Relaxed structures from a DFT study of the etch step *Hf + *OH + HI(g) → *Hf-I + H2O(g) (HI turning OH into H2O) on hydroxylated monoclinic HfO2(-111), with 2.3 terminal OH, 2.3 bridging OH and 2.3 H2O per nm²

They can include metastable forms and reference structures, such as a clean host or a free molecule. Learned potentials proposed many of the starting structures, and made any amorphous part.

A slab (H23Hf36IO83), relaxed in r2SCAN+rVV10 with the first 54 atoms held:
143
Lattice="11.8704 0 0 -4.9449 11.0328 0 0 0 27.5" pbc="T T F"
H 5.781 0.335 6.001
H 0.175 4.016 6.001
H 6.436 7.677 6
H 2.74 1.61 6.149
H 3.403 8.965 6.148
O 3.085 2.509 6.249
H 2.27 3.106 6.204
H 9.008 5.277 6.155
H 8.532 6.772 6.205
O 3.746 9.864 6.249
H 2.931 10.46 6.204
O -2.521 6.178 6.25
O 6.57 0.337 6.549
O 7.226 7.679 6.548
O 0.965 4.016 6.55
H 7.351 2.435 6.778
H 1.745 6.111 6.779
H -3.86 9.795 6.774
O 7.866 3.129 7.224
O 2.26 6.805 7.224
O -3.345 10.486 7.223
O 10.631 0.476 7.784
O 5.025 4.154 7.785
O -0.58 7.831 7.784
O 4.208 0.469 7.934
O -1.397 4.146 7.936
O 4.867 7.824 7.935
Hf 9.511 2.274 8.338
Hf 3.906 5.952 8.338
Hf -1.699 9.63 8.337
Hf 3.778 2.548 8.42
Hf -1.828 6.225 8.42
Hf 4.438 9.903 8.42
O 8.237 0.675 8.486
O 2.632 4.353 8.487
O -2.974 8.031 8.483
Hf 6.253 0.118 8.597
O 1.75 1.951 8.561
Hf 0.649 3.796 8.598
O 8.016 5.628 8.565
Hf 6.913 7.473 8.598
O 2.41 9.307 8.561
Hf 0.501 0.396 8.899
Hf 6.766 4.074 8.9
Hf 1.161 7.751 8.899
O 5.815 2.093 9.198
O 0.21 5.771 9.199
O 6.476 9.449 9.198
O -0.583 2.231 9.48
O 5.682 5.909 9.48
O 0.077 9.586 9.479
O 8.479 3.11 9.806
O 2.873 6.789 9.806
O -2.731 10.466 9.805
O 3.738 2.85 10.46
O -1.86 6.53 10.464
O 4.399 10.21 10.457
O 6.618 0.162 10.836
O 1.018 3.857 10.846
O 7.281 7.514 10.839
O 0.201 0.293 11.021
O 6.468 3.971 11.023
O 0.868 7.643 11.026
Hf 5.463 1.992 11.36
Hf -0.147 5.674 11.361
Hf 6.122 9.352 11.359
O 4.205 0.412 11.6
Hf -0.266 2.298 11.618
O -1.403 4.093 11.583
Hf 6 5.971 11.62
O 4.862 7.77 11.587
Hf 0.396 9.648 11.619
O 9.653 1.685 11.831
Hf 8.509 3.488 11.813
O 4.035 5.365 11.825
Hf 2.91 7.175 11.808
O -1.56 9.032 11.821
Hf -2.703 10.84 11.808
Hf 8.392 0.102 12.041
Hf 2.793 3.772 12.043
Hf -2.819 7.454 12.045
O 1.763 1.807 12.385
O 8.037 5.483 12.396
O 2.43 9.166 12.395
O 7.234 1.94 12.568
O 1.626 5.622 12.618
O -3.977 9.289 12.563
O 4.504 2.913 12.939
O 5.162 10.267 12.936
O -1.085 6.577 12.961
O -0.231 2.709 13.626
O 6.032 6.358 13.623
O 0.421 10.002 13.629
O 8.843 3.553 13.943
O 3.223 7.251 13.938
O -2.376 10.907 13.926
O 8.034 0.005 14.192
O 2.416 3.67 14.194
O -3.169 7.358 14.191
Hf 1.481 1.7 14.518
Hf 7.745 5.385 14.526
Hf 2.142 9.067 14.537
O 0.225 0.141 14.792
Hf 7.598 1.98 14.803
O 6.498 3.826 14.841
Hf 2.008 5.656 14.76
Hf -3.613 9.332 14.792
O 5.616 1.418 14.908
O 0.907 7.489 14.916
O 6.272 8.777 14.917
Hf 4.469 3.229 14.978
Hf -1.132 6.913 14.991
Hf 5.131 10.59 14.972
Hf -1.263 3.501 15.114
O 0.054 5.105 15.059
Hf 4.998 7.194 15.103
Hf -0.613 10.871 15.088
O 4.044 5.293 15.364
O -1.565 8.993 15.435
O 9.641 1.631 15.461
O 3.214 1.617 15.622
O -2.373 5.307 15.628
O 3.885 8.994 15.635
O 0.348 2.554 16.2
O 6.649 6.338 16.19
O 1.028 10.012 16.203
H 7.161 7.023 16.652
H 1.542 10.696 16.665
O 7.288 1.771 16.849
H 0.872 3.147 16.77
O -3.914 9.134 16.839
O 5.105 3.176 17.145
O 5.845 10.666 17.13
H 11.148 0.531 17.206
H 5.973 2.664 17.196
O -0.747 7.183 17.222
H 6.649 10.06 17.192
H -0.313 8.05 17.251
H 8.071 1.765 17.406
H -3.13 9.108 17.395
H 5.278 4.071 17.462
H -0.077 6.554 17.585
I 1.98 5.34 17.805

A slab (H23Hf36IO83), relaxed in r2SCAN+rVV10 with the first 54 atoms held:
143
Lattice="11.8704 0 0 -4.9449 11.0328 0 0 0 27.5" pbc="T T F"
H 5.781 0.335 6.001
H 0.175 4.016 6.001
H 6.436 7.677 6
H 2.74 1.61 6.149
H 3.403 8.965 6.148
O 3.085 2.509 6.249
H 2.27 3.106 6.204
H 9.008 5.277 6.155
H 8.532 6.772 6.205
O 3.746 9.864 6.249
H 2.931 10.46 6.204
O -2.521 6.178 6.25
O 6.57 0.337 6.549
O 7.226 7.679 6.548
O 0.965 4.016 6.55
H 7.351 2.435 6.778
H 1.745 6.111 6.779
H -3.86 9.795 6.774
O 7.866 3.129 7.224
O 2.26 6.805 7.224
O -3.345 10.486 7.223
O 10.631 0.476 7.784
O 5.025 4.154 7.785
O -0.58 7.831 7.784
O 4.208 0.469 7.934
O -1.397 4.146 7.936
O 4.867 7.824 7.935
Hf 9.511 2.274 8.338
Hf 3.906 5.952 8.338
Hf -1.699 9.63 8.337
Hf 3.778 2.548 8.42
Hf -1.828 6.225 8.42
Hf 4.438 9.903 8.42
O 8.237 0.675 8.486
O 2.632 4.353 8.487
O -2.974 8.031 8.483
Hf 6.253 0.118 8.597
O 1.75 1.951 8.561
Hf 0.649 3.796 8.598
O 8.016 5.628 8.565
Hf 6.913 7.473 8.598
O 2.41 9.307 8.561
Hf 0.501 0.396 8.899
Hf 6.766 4.074 8.9
Hf 1.161 7.751 8.899
O 5.815 2.093 9.198
O 0.21 5.771 9.199
O 6.476 9.449 9.198
O -0.583 2.231 9.48
O 5.682 5.909 9.48
O 0.077 9.586 9.479
O 8.479 3.11 9.806
O 2.873 6.789 9.806
O -2.731 10.466 9.805
O 3.742 2.861 10.458
O -1.866 6.536 10.46
O 4.397 10.195 10.457
O 6.619 0.163 10.836
O 1.017 3.843 10.837
O 7.276 7.511 10.848
O 0.203 0.291 11.023
O 6.472 3.978 11.024
O 0.862 7.65 11.02
Hf 5.46 1.998 11.36
Hf -0.146 5.672 11.358
Hf 6.123 9.349 11.363
O 4.202 0.419 11.592
Hf -0.259 2.294 11.614
O -1.402 4.089 11.581
Hf 5.999 5.977 11.646
O 4.87 7.761 11.623
Hf 0.394 9.655 11.618
O 9.654 1.675 11.82
Hf 8.513 3.473 11.795
O 4.049 5.371 11.841
Hf 2.898 7.169 11.807
O -1.561 9.041 11.819
Hf -2.703 10.844 11.808
Hf 8.392 0.096 12.037
Hf 2.788 3.783 12.042
Hf -2.813 7.466 12.045
O 1.779 1.81 12.385
O 8.043 5.477 12.388
O 2.419 9.164 12.393
O 7.234 1.941 12.566
O 1.631 5.624 12.567
O -3.974 9.291 12.568
O 4.518 2.933 12.938
O -1.101 6.586 12.943
O 5.148 10.235 12.94
O -0.226 2.694 13.612
O 0.409 10.03 13.629
O 6.069 6.345 13.711
O 8.849 3.545 13.917
O 3.229 7.247 13.942
O -2.369 10.903 13.937
O 8.038 0.014 14.179
O 2.43 3.68 14.186
O -3.181 7.349 14.205
Hf 1.483 1.7 14.512
Hf 7.815 5.344 14.471
Hf 2.121 9.082 14.522
O 0.192 0.16 14.689
Hf 7.589 1.971 14.802
Hf 1.996 5.65 14.805
O 0.898 7.504 14.831
Hf -3.605 9.354 14.806
O 5.607 1.419 14.896
O 6.524 3.833 14.873
O 0.031 5.091 14.938
Hf 4.473 3.237 14.974
Hf -1.121 6.91 14.977
O 6.295 8.77 15.004
Hf 5.134 10.605 14.975
Hf -1.253 3.505 15.093
Hf 4.937 7.231 15.102
Hf -0.623 10.867 15.112
O 4.04 5.309 15.43
O -1.549 8.941 15.432
O 9.632 1.644 15.463
O 3.224 1.638 15.613
O -2.356 5.278 15.613
O 3.865 9.011 15.626
O 0.375 2.616 16.193
O 1.039 10.023 16.199
H 1.557 10.727 16.632
H 0.904 3.272 16.675
O 7.26 1.652 16.837
O -3.679 9.898 16.791
O 1.713 5.475 16.857
H 6.773 10.356 17.141
O 5.835 10.769 17.107
H 10.944 0.685 17.206
H 5.915 2.565 17.194
O 5.11 3.166 17.15
H 0.39 6.351 17.198
O -0.442 6.924 17.15
I 6.704 6.381 17.287
H -0.131 7.829 17.293
H 8.038 1.661 17.401
H 5.451 4.047 17.386
H 2.502 5.494 17.406
H -3.136 9.42 17.422
